With r2SCAN, we obtain for Mg4Pt2AlSi (space group P-6m2) a mean atomic volume of 17.3 Å³/atom.
Calculations on NH$_4$NaLi$_2$(SO$_4$)$_2$ (space group C2) with r2SCAN yield a K$_0$ of 35 GPa.
With r2SCAN, we obtain for LaScNi$_4$ (space group F$\bar{4}$3m) an unscreened Drude ħω_p of 2.65 eV, a ħω of the lowest plasmon of 10.54 eV, a localized surface plasmon resonance quality factor −ε$_1$/ε$_2$ at 633 nm of 0.17, a solar absorptance of an opaque sample of 37 %, a visible light transmission (VLT) through a 10 nm film of 18 % and an absorptive part ε$_2$ of the interband dielectric function averaged from 800 to 2500 nm of 56.
With r2SCAN+rVV10, we obtain for K$_2$CaZnAs$_2$ (space group Ibam) an absolute value of eQV_zz/h at the calcium nucleus of 3.10 MHz, a highest NQR transition frequency for Ca of 0.665 MHz, an electric field gradient V$_{zz}$ at Zn of -1.26 ×10²¹ V/m², an electric field gradient asymmetry η at the zinc nucleus of 0.72, an absolute value of eQV_zz/h at the zinc nucleus of 3.71 MHz and a highest NQR transition frequency for Zn of 1.03 MHz.
With r2SCAN, we obtain for ScFe$_4$In (space group F$\bar{4}$3m) a scandium site moment of -0.47 Bohr magnetons, an iron site moment of 2.71 Bohr magnetons and an indium site moment of -0.09 Bohr magnetons.
With r2SCAN, we obtain for Ba2PtAu3Ge4 (space group P-4m2) a Ba 5d projected DOS at the Fermi level (states/eV per Ba atom) of 0.52, a Pt 5d projected DOS at the Fermi level (states/eV per Pt atom) of 0.44, an Au 5d projected DOS at the Fermi level (states/eV per Au atom) of 0.14, a Ge 4s projected DOS at the Fermi level (states/eV per Ge atom) of 0.073 and a Ge 4p projected DOS at the Fermi level (states/eV per Ge atom) of 0.55.
Calculations on Cd2ZrF8 (space group I-42m) with r2SCAN yield an E above hull of 15 meV atom⁻¹, a cohesive energy per atom of 4.55 eV per atom and a density ρ of 5.26 g cm⁻³.
Calculations on Sc$_4$NiAl$_{12}$ (space group Im$\bar{3}$m) with r2SCAN yield a mean atomic volume of 16.8 Å³/atom.
Calculations on YCuSn (space group P6$_3$mc) with r2SCAN yield an Y 4d orbital occupancy per atom of 2.2, an occupied Y 4d band center relative to the Fermi level of -2.63 eV, a Cu 3d orbital occupancy per atom of 9.7, an occupied Cu 3d band center relative to the Fermi level of -3.45 eV, a Sn 5s orbital occupancy per atom of 1.4 and an occupied Sn 5s band center relative to the Fermi level of -8.06 eV.
Calculations on La$_3$Cu$_3$Au$_2$ (space group Cmcm) with r2SCAN yield an interband imaginary permittivity ε″ at 0.5 eV of 100, an interband imaginary permittivity ε″ at 0.75 eV of 68, an interband imaginary permittivity ε″ at 1 eV of 46, an interband imaginary permittivity ε″ at 1.25 eV of 31, an interband imaginary permittivity ε″ at 1.5 eV of 19 and an interband imaginary permittivity ε″ at 2 eV of 9.8.
With r2SCAN+rVV10, we obtain for Tl2CdU2Se6 (space group C2/m) a shortest U–Se distance of 2.83 angstrom, a shortest Cd–Se distance of 2.84 angstrom and a shortest Tl–Se distance of 3.25 angstrom.
Calculations on SrCuZnAl (space group R3m) with r2SCAN (remark: metallic, and in good metals electrons carry most of the heat) yield a B/G of 1.76, a longitudinal sound velocity of 4.57 km/s, a v$_t$ of 2.59 km/s, an average acoustic velocity of 2.88 km/s, a Debye temperature θ$_D$ of 306 K and a minimum lattice thermal conductivity κ$_{min}$ of 0.69 W/m-K.